Simulation summary

formula; symmetry; system; functional; result
H2Ca2O3; P-3m1; +1.6% uniaxial strain along [11-20]; HSE06+BSE; median of the optical transition energies 8.911 eV
zinc aluminate; Cmcm; -; DFT (r2SCAN); median of the optical transition energies 12.78 eV
AlCsSe₂; Immm; at 8 GPa; rMS-RPBEl; median of the optical transition energies 6.855 eV
Ag₂GeSTe₂; Cmc2₁; -0.8% axial strain in the [100] direction; DFT (r2SCAN); "median of the optical transition energies 2.872 eV; energy relative to the unstrained structure 0.198 meV atom⁻¹; tension-positive uniaxial stress -0.266 GPa"
Mg2SnZnO4; P2/m; at 16 GPa; DFT (r2SCAN); median of the optical transition energies 5.043 eV
HfSiC2; R3m; +2.25% uniaxial strain along [0001]; DFT (r2SCAN); "median of the optical transition energies 4.760 eV; energy relative to the unstrained structure 7.129 meV atom⁻¹; tension-positive uniaxial stress 7.830 GPa"
Cu2CdSiTe4; C2; -; B3PW91; median of the optical transition energies 4.916 eV
potassium niobate; Pm3̄m; +0.5% axial strain in the [001] direction; HSE06+BSE; median of the optical transition energies 5.239 eV